Simulation summary

monoclinic Cd₄Zn₄SeO₇ (space group Cm), middle pair
functional: r2SCAN meta-GGA
minimum Se–Se separation: 3.655 Å